DFT results

Crystal & Space group & Case & Method & Remark & Result \\
\hline
B2NAs & #187 & - & LDA & - & calculated band gap Eg 0.4 eV \\
WMoB4 & R-3m & +1.5% biaxial strain in the (10-10) plane, other dimensions held & PET-OMAD-S (machine-learned potential) & - & elastic strain energy 9.233 meV/atom; mean in-plane stress (negative in compression) 10.61 GPa \\
Co3NiSi8 & Pmmm & - & PBE & - & unit cell dimension a 3.792 Å; cell parameter along the b axis 5.371 Å; c 7.594 Å; volumetric mass density 4.941 g/cm^3; mean NN distance 2.312 Å \\
CoNiCu2 & #166 & - & PBEsol & - & density of states N(E) averaged over approximately EF ± 0.2 eV 0.950 states/eV per atom; Fermi velocity averaged over the Fermi surface 3.039 10⁵ m/s; spin polarization P close to the Fermi level -51.07 %; max. atomic spin moment ms 1.570 μ_B; free-carrier plasma energy averaged over all directions 5.757 eV; in-plane Drude plasma frequency 6.129 eV \\
Ti2PbCN2 & #156 & in the unit cell of Ti2SnCN2 & PBEsol & - & calculated band gap Eg 0.0 eV \\
Ba2YTaO6 & Fm-3m & - & PET-OMAD-S (machine-learned potential) & - & atomic volume 15 Å3/atom \\
Nb4InC3 & #194 & - & PBEsol & - & density of states N(E) averaged over approximately EF ± 0.4 eV 0.272 states/eV per atom \\
Mg3Zn2Se5 & #71 & - & PBEsol & doubtful & electron band mass 0.23 m₀ \\
Mo3ReS5Se3 & #6 & biaxial ε∥ = +1.5%, (001) plane & PBE+D3(BJ) & - & unit cell dimension a 5.575 Å; cell parameter along the b axis 3.211 Å; c 12.25 Å; volumetric mass density 6.598 g/cm^3; mean NN distance 2.436 Å; shortest Se–neighbor distance in the first coordination shell 2.519 Å \\
In3Sc2N5 & #166 & - & PET-OMAD-S+D3(BJ) (machine-learned potential) & - & VRH shear modulus G 112.1 GPa; E_VRH 281.6 GPa; C11 369.4 GPa; C12 122.5 GPa; C13 101.3 GPa; C33 345.8 GPa \\
W2S3Se & - & nanosheet, uniaxial Δa/a0 = +4% at fixed transverse dimensions, with a the shortest lattice vector & HSE06 & doubtful & ionization potential 5.7 eV \\
InGa4AlSb6 & Cm & - & TPSS & doubtful: it includes the strain energy of another functional's geometry & formation energy per atom -0.1 eV per atom \\
ScInAlN3 & #8 & Cm ordering, 29% unlike pairs & PBEsol & - & electron band mass 0.24 m₀ \\
Hf3V2N5 & #166 & biaxial ε∥ = +1%, (0001) plane & LDA & - & density of states N(E) averaged over approximately EF ± 0.2 eV 0.501 states/eV per atom \\
SrCaAlTaO6 & F-43m & - & PET-OMat-S (machine-learned potential) & - & atomic volume 12 Å3/atom \\
ZrWTe4 & #7 & - & PET-MAD-S 1.6 (machine-learned potential) & - & bulk elastic modulus 72 GPa \\